MgAg6In2 [P42/mnm]
functional: DFT (r2SCAN)
Mg-site V_zz: 0.24 ×10²¹ V/m²
EFG asymmetry (Mg): 0.52
Mg NQCC (absolute value): 1.14 MHz
highest Mg NQR frequency: 0.327 MHz
In-site V_zz: 0.48 ×10²¹ V/m²
EFG asymmetry (In): 0.06

CaPtAl3 [Pnma]
functional: DFT (r2SCAN)
mean Ca Bader volume: 14.6 Å^3
mean Pt Bader volume: 39.0 Å^3
mean Al Bader volume: 14.4 Å^3

AuMnTe4 [C2/m]
functional: r2SCAN+rVV10
ρλ product along the least favorable axis: 37.6 ×10⁻¹⁶ Ω m²
transport spin polarization P_t: 31 %

Ag4SbSe4 [C2/m]
functional: r2SCAN+rVV10
ρλ product along the least favorable axis: 89.5 ×10⁻¹⁶ Ω m²

UCuCsTe3 [Cmcm]
functional: r2SCAN+rVV10
cesium 5p occupation number per atom: 6.0
DOS-weighted average of E − E_VBM over occupied Cs 5p states: -8.67 eV
copper 3d occupation number per atom: 9.8
DOS-weighted average of E − E_VBM over occupied Cu 3d states: -2.14 eV
uranium 6d occupation number per atom: 2.5
uranium 5f occupation number per atom: 3.0

LiSi [I41/a]
functional: DFT (r2SCAN)
remark: metallic, and in good metals electrons carry most of the heat
Pugh's ratio B/G: 1.37
longitudinal elastic wave velocity (v_l): 7.67 km/s
transverse acoustic velocity: 4.66 km/s
v_m: 5.15 km/s
θ_Debye: 614 K
κ_min: 1.5 W/m-K

CdBaGe [P63/mmc]
functional: DFT (r2SCAN)
barium 5p occupation number per atom: 6.0
centre of gravity of the occupied Ba 5p states with respect to the Fermi energy: -14.04 eV
cadmium 4d occupation number per atom: 10
centre of gravity of the occupied Cd 4d states with respect to the Fermi energy: -9.36 eV
germanium 4s occupation number per atom: 1.7
centre of gravity of the occupied Ge 4s states with respect to the Fermi energy: -8.11 eV

AuPtNi2 [P4/mmm]
functional: DFT (r2SCAN)
modulus of the Ni atomic spin moment with SO coupling: 0.82 Bohr magnetons
modulus of the Pt atomic spin moment with SO coupling: 0.38 Bohr magnetons
net spin magnetisation including spin-orbit coupling: 1.89 μB per formula unit